Computed values

r²SCAN+rVV10 predicts that monoclinic La$_6$Se$_5$ [#12] has a volume per atom of 30 A^3/atom.
r2SCAN meta-GGA gives monoclinic FeNi$_8$Pd$_3$ [#6] a volume per atom of 12 A^3/atom.
r²SCAN+rVV10 gives tetragonal AgSbCl$_6$ [#84] a volume per atom of 25 A^3/atom.
r2SCAN meta-GGA gives orthorhombic Sr$_2$Pd$_5$Cu$_5$ [#47] a volume per atom of 17 A^3/atom.
r2SCAN meta-GGA gives rhombohedral SrIr$_{12}$B$_6$ [#166] a volume per atom of 13 A^3/atom.
r²SCAN+U predicts that triclinic Pu(HSO$_4$)$_2$(SO$_4$) [#2] has a volume per atom of 12 A^3/atom.
r2SCAN meta-GGA predicts that FeIr5 [P2/m] has a volume per atom of 14 A^3/atom.
r²SCAN+rVV10 predicts that FrAmPo2 [R-3m] has a volume per atom of 45 A^3/atom.
r²SCAN+rVV10 gives Tl2PdAs2Se6 [P-3] a volume per atom of 26 A^3/atom.
r2SCAN meta-GGA predicts that Pt5InAs [P4/mmm] has a volume per atom of 16 A^3/atom.
r2SCAN meta-GGA gives tetragonal Pt$_9$Al$_2$Sb [#123] a volume per atom of 15 A^3/atom.
r2SCAN meta-GGA gives monoclinic Na$_2$IrH$_2$F$_8$ [#12] a volume per atom of 11 A^3/atom.